{"compound": "(111) surface of iridium with 25% of its fcc hollows occupied by oxygen in a 2×2 superstructure", "system": "Si atom (in Cl3Si; bonded to 3 Cl, and to O of the surface) of reacted SiCl4 (split into Cl3Si (on Ir and O) and Cl (on Ir)), coverage 0.98 per nm²", "method": "PBEsol ΔSCF on r²SCAN+rVV10 geometries", "remark": "not checked against measurements; other products may be lower", "Si 2p3/2 binding energy shift relative to Si bonded to 4 Cl in gas-phase SiCl4, with the work function of the adsorbate-free surface added [eV]": -2.27}
{"compound": "dissociative electron attachment to gas-phase AsF2Br yielding AsFBr⁻ + F", "method": "PBE0-D3(BJ)//ωB97X-D3(BJ)", "remark": "not checked against measurements; a ground state's spin is unsure", "thermochemical onset at 0 K [eV]": 3.09}
{"compound": "gaseous In(OiPr)3", "system": "name: triisopropoxoindium", "method": "ωB97M-V//ωB97X-D3(BJ)", "In 5s AO contribution to the excess-electron MO (optimized anion) [%]": 35, "In 5p AO contribution to the excess-electron MO (optimized anion) [%]": 29, "O 2p AO contribution to the excess-electron MO (optimized anion) [%]": 24, "C 2p AO contribution to the excess-electron MO (optimized anion) [%]": 4, "added-electron orbital character not attributable to occupied free-atom shells (geometry-optimized anion) [%]": 4, "r_rms of the extra electron's orbital in the relaxed anion [Å]": 2.0}
{"compound": "4H-silicon carbide", "system": "magnesium at the silicon position complexed with a missing carbon atom (Mg_Si–v_C), 4H polytype, charge -1, spin 1/2, on the hexagonal site of C and the quasi-cubic site of Si, about Cs symmetry, nucleus: Si with 4 C at 1.88 to 1.89 Å, 6.26 Å from the atom with the most spin, mean of 2 alike", "method": "HSE06 hybrid DFT", "remark": "the isotropic part lacks core polarization", "eigenvalue of A(²⁹Si) closest to zero [MHz]": -14.5, "intermediate-magnitude principal value of the ²⁹Si hyperfine tensor [MHz]": -14.9, "largest-magnitude principal value of the ²⁹Si hyperfine tensor [MHz]": -18.2}
{"compound": "clean Ru(0001)", "system": "reaction BuCHCH2 → C6H11* + H* (by C-H scission; BuCHCH2 = 1-hexene), 1.01 nm² cell, gas at 10 Pa", "method": "transition-state theory on r²SCAN+rVV10", "remark": "this method missed its lab check on sticking probabilities", "Arrhenius activation energy E_a with the adsorbed state as initial state, T = 250 °C [eV]": 0.15, "base-10 logarithm of the Arrhenius A factor for reaction from the adsorbed precursor state in s⁻¹ at 250 °C": 13.3, "log10 of the first-order rate constant for reaction of the adsorbed species, in s⁻¹, at 250 °C": 11.8, "log10(k_rev/s⁻¹) at 250 °C": 6.8, "log10 of the reaction probability per surface collision at 250 °C": 0.0}
{"compound": "interstitial Ru in phosphosilicate glass, one P to every eight Si", "system": "mean over cells' lowest sites", "method": "DD-PBE0 on r²SCAN geometries", "remark": "not checked against measurements; the glass is a bond-switching model", "E(2+/3+) - E_VBM [eV]": 1.74, "E(+/2+) - E_VBM [eV]": 4.35, "E(0/+) - E_VBM [eV]": 6.30}
{"compound": "transition state of the gas-phase ligand exchange NbCl5 + SiH3N(CH3)2 → Nb(N(CH3)2)Cl4 + SiH3Cl", "system": "singlet path", "method": "ωB97X-D3(BJ)", "imaginary frequency magnitude [1/cm]": 125, "Hirshfeld fragment charge (first reactant) [e]": 0.04}
{"compound": "wurtzite-structure GaN with 25% of its cation sites occupied by Sc", "system": "stress-free, one quasi-random Ga36Sc12N48 cell, uniform polarization reversal through the layered hexagonal structure", "method": "r²SCAN+rVV10", "spontaneous polarization P_s (half the switched charge along c) [μC/cm2]": 121.4, "mean anion–cation relative displacement [Å]": 1.212, "mean effective charge of an anion over its switching displacement [e]": -3.00}
{"compound": "crystalline InGaZnO4 (R3m) at a substitutional Ta doping level of 3.1×10²¹/cm³ (Ga-site fraction 25%)", "system": "crystal with Ga and Zn in separate layers, periodic array of neutral dopants, at the undoped r2SCAN lattice, no spin-orbit coupling", "method": "r2SCAN meta-GGA", "remark": "the same calculation in HSE06 missed its lab check; dopant states pin the Fermi level, so the carrier count is an estimate", "c-axis optical effective mass of the undoped host at the same electron density in the rigid-band approximation [m_0]": 0.979, "optical effective mass normal to c of the undoped host at the same electron density in the rigid-band approximation [m_0]": 0.595}
{"compound": "gaseous PtS⁻", "system": "doublet, anion of: platinum monosulfide", "method": "ωB97X-D3(BJ)", "ZPE correction [eV]": 0.030, "harmonic frequency [1/cm]": 484}
{"compound": "Si(110), with one H on each top Si atom", "system": "etch step (*Si)(*SiH)SiF2 + HF(g) + H2O(g) → (*Si)SiF3 + *SiH2 + H2O(g) (HF breaking the Si-Si chain bond, with H2O as the proton's relay; once the site has reacted with 1 HF), 1.25 nm² cell", "method": "r²SCAN+rVV10", "transition-state imaginary frequency ν‡ (lower limit) [1/cm]": 867}
{"compound": "a C dangling bond (backed by three Si) near the interface of SiO2 on the polar faces of 4H-SiC (model 4)", "system": "0.8 Å into the 4H-SiC from interface 2, the C face, (000-1), of 4H-SiC against SiO2, total charge 0, reaction: C• + H2 → C-H + H", "method": "LC-ωPBE", "remark": "one path at one site in one model; the products have a lower arrangement; the same calculation in HSE06 missed its lab check", "activation energy for the reverse reaction, E_a,r [eV]": 0.62}